{"compound": "OH* → H* + O* on Mo(110)", "method": "harmonic transition-state theory on optB88-vdW//rev-vdW-DF2", "remark": "the same calculation in rev-vdW-DF2 missed its lab check on barriers", "log10 of the forward rate coefficient in s⁻¹ at 200 °C": 7.4, "log10 of the forward rate coefficient in s⁻¹ at 300 °C": 8.5, "log10 of the forward rate coefficient in s⁻¹ at 400 °C": 9.2, "log10 of the reverse rate constant in s⁻¹ at 300 °C, per site at unit coverages": -2.1}
{"compound": "Ti(CH3)Cl* → Ti(CH3)* + Cl* step on the Al-terminated γ-TiAl(110) slab", "method": "harmonic transition-state theory on RPBE//rev-vdW-DF2", "remark": "may include the slab's own magnetism", "log10 of the forward rate coefficient in s⁻¹ at 200 °C": 2.8, "log10 of the forward rate coefficient in s⁻¹ at 300 °C": 4.5, "log10 of the forward rate coefficient in s⁻¹ at 400 °C": 5.7, "log10 of the reverse rate constant in s⁻¹ at 300 °C, per site at unit coverages": 12.6}